crystal, symmetry, case, functional, remark, result
MoTiS4, P-6m2, -1% strain applied along the [1-100] axis, GFN1-xTB (tight binding), doubtful: it relaxed to a cell whose proportions differ from the given one's by over 8%, cell volume per atom 17.5 Å³/atom
B2 TiRu, -, -, PET-OMat-S (machine-learned potential), -, Hill-averaged shear modulus GH 108.6 GPa; E_VRH 277.1 GPa; second-order elastic constant C11 400.7 GPa; second-order elastic constant C12 109.2 GPa; second-order elastic constant C44 89.02 GPa; polycrystalline Poisson's ratio ν (Hill average) 0.276
Mo2WTiSi8, I-4m2, -, GGA-PBE, -, crystal density 6.512 g cm⁻³; nearest-neighbor distance averaged over all atoms 2.629 Å; a-axis lattice constant 4.557 Å; lattice parameter c 15.92 Å; average of the 10 shortest interatomic distances from the Ti site 2.633 Å
PbSi3Ge4, Pmm2, -, r²SCAN, -, formation energy 0.13 eV/atom
TiY3O6, P-62m, -1% (0001) biaxial strain, r²SCAN+rVV10, -, D(E) averaged from about 0.2 eV below to about 0.2 eV above EF 0.412 states/eV per atom; spin polarisation of the electronic states near the Fermi level 83.99 %; largest single-site spin moment (m_max) 0.682 μ_B
SnZrP2Cl2, -, "isolated sheet, in the unit cell of ZrTiP2Cl2", r²SCAN, doubtful, vacuum work function 4.65 eV
NiPtFe2, Cmmm, -, LDA, -, total magnetic moment per atom 1.62 Bohr magnetons per atom
CuMnVF6, P42nm, -, MS2, -, largest single-site spin moment (m_max) 4.594 μ_B
Al4GaInP6, C222, -, GGA-PBEsol, -, longest In–neighbour distance in the first coordination sphere 2.514 Å
ScTaO4, P-4m2, -, MACE-MPA-0+D3(BJ) (machine-learned potential), without LO-TO splitting, highest phonon wavenumber at q = 0 (without LO–TO splitting) 661 cm⁻¹
SrBi2O6, P-31m, +1.5% uniaxial strain along [0001], BLYP, without LO-TO splitting, highest phonon wavenumber at q = 0 (without LO–TO splitting) 495 cm⁻¹
AlInGaN3, Imm2, -, GGA-PBEsol, -, hole effective mass (harmonic mean over directions) 0.559 m_0